Calculated properties

Task: estimate the HISS result for a Si dangling bond (backed by three Si) with added F near the interface of HfO2/SiO2 on Si(001) (model 2) (0.8 Å into the Si from interface 1, the upper (001) face of Si against SiO2) (remark: one site in one model; the site was built around H, so may be tight; a lower structure may be missing; not checked against measurements).
Answer: E(products) − E(reactants) for passivation by atom exchange with molecular F2, with εF at silicon midgap -5.15 eV and energy change on passivation by HF, giving off 1/2 H2, with the Fermi level at the centre of the silicon band gap (negative if energy is released) -2.11 eV

Q: What does LAK on r²SCAN geometries give for a Zn atom (bonded to 4 O at 1.91 to 2.11 Å) in amorphous Ga-Zn oxide (Ga:Zn = 1:1) (defect-free, quenched sample 6) (remark: such values missed their lab check; a learned potential made the glass)?
A: The C_Q(⁶⁷Zn) is -15.4 MHz.

Q: What does hybrid DFT (HSE06) give for Cl on N's site in BN [F-43m] (neutral) (remark: from a small supercell, whose images affect the defect strongly)?
A: The minimum principal value of the onsite force-constant tensor Φii of the chlorine atom is 25.8 eV/Å², the Cl self-force constant in the principal direction of intermediate stiffness is 30.7 eV/Å² and the on-site force constant of Cl along the stiffest direction is 31.8 eV/Å².

Task: estimate the DFT (r2SCAN) result for an In atom (bonded to 5 O; 3.76 Å from the defect) at an O vacancy holding one H (charge +1; as H on metal; the missing O was bonded to 2 In and 1 Ga; nearest metals Ga at 2.0 Å, In at 2.1 Å, In at 2.2 Å, In at 3.4 Å and In at 3.6 Å) in amorphous ternary oxide containing indium and gallium in a mole ratio of 2 to 1 (remark: such values missed their lab check, which had only other elements; a learned potential made the glass; includes a lasting rearrangement of the glass).
Answer: ¹¹⁵In quadrupolar coupling constant C_Q -163 MHz and EFG asymmetry parameter η 0.78

Task: estimate the r²SCAN+rVV10 on r²SCAN geometries result for one impact of a neutral 50 eV Ar atom on half-monolayer O on Mo(110), (2×1) structure with O in threefold-coordinated hollow sites (incident at 75° from the normal, on a line that passes 1.74 Å from O 1.1 Å above the top and 1.92 Å from O 1.1 Å above the top, slab at 0 K) (remark: not checked against measurements; one trajectory, not a mean).
Answer: reaction energy for initial slab + free projectile → relaxed slab + outgoing species at rest 0.43 eV

Q: What does DD-PBE0 on HSE06 geometries give for a W atom occupying a Hf lattice site paired with an O-site vacancy in monoclinic hafnia [P21/c] (charge +2, spin 1, on the O site with 3 Hf at a mean 2.08 Å, about C1 symmetry, nucleus: W with 6 O at 1.93 to 2.23 Å, part of the defect and with the most spin)?
A: The local spin population from Voronoi analysis is 1.371 electrons.

Task: estimate the r²SCAN+rVV10//rev-vdW-DF2 result for SiH3Cl adsorption on NiSi(111) terminated by both Ni and Si, bearing 1.9 preadsorbed ethylcyclopentadienyl ligands per nm² (lateral cell area: 1.54 nm²) (remark: the same calculation in rev-vdW-DF2 missed its lab check on clean surfaces; an adsorbed state may be short-lived; the clean surface's cell may differ in width; it binds differently on the clean surface).
Answer: change in adsorbate binding energy from the clean surface (positive = weakened, negative = strengthened) -0.33 eV

Task: estimate the CCSD(T) with measured sublimation enthalpies and rev-vdW-DF2's formation energy of the solid result for the reaction Ti(N(CH3)2)4(g) + 2 SiH3CH3(g) → TiSi2(s) + 2 HN(CH3)2(g) + 2 CH3NCH2(g) + 2 H2(g) + 2 CH4(g).
Answer: reaction enthalpy at 298 K 1.30 eV

Q: What does optB88-vdW on rev-vdW-DF2 geometries give for an ordered monolayer of the phosphonic acid C18H39O3P (R-PO(OH)2 → RPO3* + H2, R = octadecyl) on bare Ir(111) (4.49 molecules per nm², 2 per cell) (remark: not checked against measurements; a thicker slab probably binds a little more strongly)?
A: The energy change per molecule on reaction of the gas with the uncoated surface (negative if energy is released) is -3.06 eV.

Q: What does RPBE give for molybdenum phosphide (MoP) [P-6m2] (WC-type, (10-10)[-12-10] shear, other stress components relaxed) (remark: not checked against measurements)?
A: The shear strain (engineering) at peak stress is 21 %.

Q: What does RPBE//rev-vdW-DF2 give for the reaction cyclo[C(CH3)CH2CH2CH2CH2]* → cyclo[C(CH3)CH2CH2CH2CH]* + H* on Sc/Si-terminated ScSi(010) (axes c < a < b)?
A: The reaction barrier measured from the adsorbed reactant is 0.74 eV.

Q: What does r²SCAN+rVV10 give for an isolated Ne atom on unsupported monolayer WSe2 (1H phase) with one upper-surface Se vacancy (remark: r2SCAN+rVV10 missed its lab check on the few such cases measured; bonds of the sheet break open; new bonds form within the sheet)?
A: The energy at the translocation transition state relative to the isolated gas species and membrane is 6.96 eV, the barrier to pass through the sheet from the upper-side physisorption well is 7.05 eV and the barrier from the energy minimum inside the pore to the highest point along the translocation pathway is 4.26 eV.

Task: estimate the r²SCAN+rVV10 result for the reaction Si-O + HCl → Si-Cl + H-O of one molecule with one Si-O bond in amorphous SiO2 of low density (at one 1.62 Å bond picked for a low transition state, with the attacked Si bonded to 4 O, and the leaving O to 2 Si at an angle of 123° to the bond, with the molecule beside it, before it reacts) (remark: the glass is a bond-switching model).
Answer: Bader charge on the attacked Si atom 3.26 e, atoms-in-molecules (AIM) net charge of the leaving oxygen -1.62 e, Bader charge q of the Cl from the incoming molecule -0.33 e and net Bader charge on the transferring H 0.33 e

Q: What does PBEsol ΔSCF on r²SCAN+rVV10 geometries give for a surface O atom (bonded to H and 2 Zr; donating an H bond to O; level with the adsorbate-free surface's top heavy atom) beside reacted tBuOH (split into C4H9O (on Zr) and H (on O)) on bare, unpassivated (-111) surface of the monoclinic polymorph of ZrO2 (coverage 0.75 × 10¹⁴ cm⁻²) (remark: its lab check passed, but had no case like this; other products may be lower)?
A: The O 1s binding energy (referenced to the vacuum level of the adsorbate-free surface, calibrated to one measured line) is 536.41 eV and the O 1s core-level shift with respect to the substrate line is 1.07 eV.

Task: estimate the r²SCAN with half a core hole result for an O atom (neighbours In at 2.10 Å (which has 6 O), Zn at 2.11 Å (4 O), In at 2.12 Å (5 O), In at 2.23 Å (6 O)) in a-InGaZnO (In:Ga:Zn = 3:1:1) (pristine structure from quench run 8, 1 eV line broadening, absolute energy scale set by the measured peak of ZnO) (remark: not checked against measurements; a learned potential made the glass).
Answer: O K-edge absorption intensity at the top of peak 1 of 2 (as a cross section) 1.18 Mb and O K-edge absorption cross section at the 2nd of 2 peaks 1.10 Mb

Task: estimate the r²SCAN with HSE06 band edges result for a Ti atom occupying an Al lattice site in Al8SbAs7 [F-43m] (ordered alloy, 16e Wyckoff site, 4-fold As coordination, average bond length 2.48 Å) (remark: this method missed its lab check on levels).
Answer: no-phonon line energy for electron trapping by the defect in charge state +1 0.96 eV, lattice relaxation energy for electron capture by the +1 charge state 0.14 eV, ⟨ħω⟩ (e⁻ capture, initial q = +1) 38 meV, Huang–Rhys factor (lower bound) for electron capture in the +1 charge state 3.7, classical nonradiative multiphonon (NMP) barrier for electron capture in charge state +1 1.20 eV and 300 K emission peak width (FWHM) for capture of a CBM electron by the +1 charge state 0.22 eV

Q: What does ωB97M-V//ωB97X-D3(BJ) (ωB97X-V for some structures) give for the gas-phase ligand exchange Ni(CH2CHCH2)2 + SiH3N(CH3)2 → Ni(CH2CHCH2)(N(CH3)2) + SiH3CH2CHCH2 (remark: not checked against measurements)?
A: The enthalpy of reaction at 298 K is 117.9 kJ mol⁻¹, the reaction free energy ΔG at 100 °C and 1 bar is 106.7 kJ mol⁻¹, the reaction free energy ΔG at 200 °C and 1 bar is 104.4 kJ mol⁻¹, the reaction free energy ΔG at 300 °C and 1 bar is 102.2 kJ mol⁻¹ and the reaction free energy ΔG at 400 °C and 1 bar is 100.1 kJ mol⁻¹.

Task: estimate the r²SCAN+rVV10 with HSE06 band edges result for a Nb atom occupying an As lattice site in arsenic selenide (As2Se3) [C2/m] (4i site, CN = 6 (Se), mean d = 2.68 Å) (remark: a charge may not be stable; such peaks were too low in GaN; this method missed its lab check on levels).
Answer: PL peak position for radiative hole capture by the +1 charge state 0.45 eV

Q: What does BEEF-vdW on rescaled rev-vdW-DF2 geometries give for H in place of one Mo atom 0.6 Å below the Si-terminated Mo3Si(110) surface (H sits at the side of the vacancy, whose formation is included) (remark: the same calculation in rev-vdW-DF2 missed its lab check on pure metals)?
A: The substitutional formation energy of H on the Mo site relative to ½ H2(g) and bulk Mo is 1.77 eV and the segregation energy relative to the equivalent site 4.1 Å below the surface (negative if this site is favored) is -0.55 eV.

Task: estimate the PBEsol on HSE06 geometries result for a N atom occupying an O lattice site paired with H in an interstitial position in hexagonal lanthana [P-3m1] (charge -1, spin 1/2, on the O site with 6 La at a mean 2.73 Å, about C3v symmetry, nucleus: H with 1 N at 1.05 Å and 3 La at 2.38 Å, part of the defect and with the most spin) (remark: this charge is never the stable one).
Answer: A_iso(¹H) 8.69 MHz, ¹H dipolar hyperfine coupling T (A∥ = a_iso + 2T) 8.11 MHz and local spin population from Voronoi analysis 0.159 electrons

Task: estimate the DD-r²SCAN + one-dimensional multiphonon theory with HSE06 coupling result for N on Si's site next to interstitial C in diamond cubic Si [Fd-3m] (net spin 1 μB at charge 0 and 0 μB at charge -1) (remark: such values missed their lab check badly, and real capture can be far faster).
Answer: direct multiphonon-emission cross section for conduction-band electron capture at 300 K, q = 0 3.6e-14 cm²

Task: estimate the hybrid DFT (HSE06) result for Ag diffusing interstitially in sinoite (disilicon dinitride oxide) (path: the lowest for long-range travel along one line, charge +1) (remark: not checked against measurements).
Answer: minimum eigenvalue of ΔPij = Pij(saddle) − ⟨Pij(ground state)⟩, averaged over orientations, P being the elastic dipole tensor (positive for expansion) 1.3 eV, middle eigenvalue of ΔP = P_saddle − ⟨P_ground state⟩, with ⟨ ⟩ the average over orientations (positive for lattice expansion) 1.8 eV and highest principal value of the activation elastic dipole tensor (saddle point minus orientation-averaged ground state, positive for expansion) 9.5 eV

Q: What does HSE06+rVV10 on r²SCAN+rVV10 geometries give for single Y atom on freestanding monolayer 1H-MoSe2 with an O_Se substitutional defect in the upper face (remark: the same calculation in r2SCAN+rVV10 missed its lab check)?
A: The depth of the deepest binding site below the free-atom energy (positive if bound) is 3.90 eV, the relative energy of the permeation transition state (reference: isolated atom) is -1.15 eV, the energy of the lowest-energy site referenced to the adatom on the pristine sheet is -1.82 eV and the transition-state energy of through-layer migration, adatom on the pristine layer as reference is 0.93 eV.

Q: What does HSE06 on r²SCAN geometries give for an In atom (bonded to 5 O; 3.13 Å from the defect) at interstitial H (charge -1; as a hydroxyl; nearest metals Zn at 2.4 Å, Zn at 2.5 Å, Zn at 2.5 Å, Zn at 2.5 Å and In at 3.1 Å) in amorphous ternary oxide containing indium and zinc in a mole ratio of 1 to 2 (remark: such values missed their lab check, which had only other elements; a learned potential made the glass; it may ionize in a larger cell; metals trap two of the electrons, and in HSE06 such forms are almost never as stable as charge +1; includes a lasting rearrangement of the glass; the sign means little, as η is near 1)?
A: The ¹¹⁵In quadrupolar coupling constant C_Q is 202 MHz.